Calculated properties

tetragonal ScLaMg6 in No. 123
functional: PET-OMAD-S (machine-learned potential)
V/N: 24.1 A^3/atom

cubic ZrBaF6 in No. 225, (110)-plane biaxial strain: -2.25%
functional: PBEsol
strong-absorption onset (α = 10 μm⁻¹): 7.468 eV
reflectivity at 589 nm: 3.273 %
n(589 nm): 1.442
extinction coefficient κ (λ = 589 nm): 0.000
n(193 nm): 1.663
extinction coefficient κ (λ = 193 nm): 0.000

rhombohedral Al2ZnSe4 in No. 166
functional: HSE06+D3
a-axis length: 3.841 Å
lattice constant c: 38.77 Å
crystallographic density Dx: 4.378 g/cm3
mean nearest-neighbour distance: 2.383 Å
minimum first-shell coordination distance d_min of Al: 2.291 Å
d_max from Al to its first coordination shell: 2.459 Å
experiment: Al2ZnSe4 (chalcopyrite type, I-4): density = 4.37 g/cm³

Pb4AgAuO6 in Cmcm, at 20 GPa
functional: HSE06
calculated min. direct gap: 1.103 eV

tetragonal ScCuTe2 in No. 122
functional: SevenNet-l3i5 (machine-learned potential)
V/N: 31.0 A^3/atom

tetragonal Sn3Ru4Mn in No. 139
functional: HSE06
V/N: 15.6 A^3/atom

BNH5Br in Cmc21
functional: rev-vdW-DF2
remark: doubtful
direction-averaged hole mass mh (harmonic mean): 1.457 m_e

monoclinic Pt3Fe5 in No. 12
functional: SevenNet-0 (machine-learned potential)
modulus of rigidity (Hill average): 37.38 GPa
Young's modulus (Voigt–Reuss–Hill average): 100.9 GPa
ν_VRH: 0.349
longitudinal wave speed cL in a polycrystal: 3.477 km s⁻¹
S-wave velocity of the polycrystalline material: 1.674 km s⁻¹
ΘD (elastic): 235.6 K

monoclinic Co3Cr2Mn in No. 12, in the unit cell of MnPt2Co3
functional: HSE06
calculated VBM–CBM gap: 0.00 eV

tetragonal HgCuNaSiS4 in No. 82, in the unit cell of CuAgHgSiS4
functional: HSE12s
calculated min. direct gap: 2.199 eV

monoclinic Sn3Ge3Se2Te4 in No. 8
functional: r²SCAN+rVV10
direction-averaged hole mass mh (harmonic mean): 0.267 m_e

triclinic C22H2F10O2Se3 in No. 2
functional: rVV10
remark: doubtful
electron effective mass: 7.74 m_e

trigonal CoRbO6I in No. 149
functional: PBEsol
ΔHf: -0.92 eV per atom

hexagonal FeS in No. 187, in the unit cell of TiS
functional: HSE06
calculated VBM–CBM gap: 0.00 eV
experiment: unstrained FeS (phase not stated): band gap = 0.1 eV

orthorhombic InHf3O in No. 63, (001)-plane biaxial strain: -1.5%
functional: r²SCAN
d_max from In to its first coordination shell: 3.215 Å
out-of-plane strain normal to (001): 1.384 %

triclinic C4N5Se3 in No. 2, (001)-plane biaxial strain: +2%
functional: r²SCAN+rVV10
V/N: 14.8 A^3/atom